| Compound | Symmetry | System | Method | Largest spin moment on one atom [μB] | measured |
|---|---|---|---|---|---|
| Hf3 S8 V1 | P-3m1 | +1% biaxial strain parallel to (0001) | HSE03 | 1.141 | - |
| MnS (manganous sulfide) | P63/mmc | uniaxially strained by -2.4% along [11-20], zero transverse strain | DFT-PBE | 3.738 | unstrained MnS (α, Fm-3m): ordered moment = 5 μB (for Mn, low temperature, neutron diffraction) |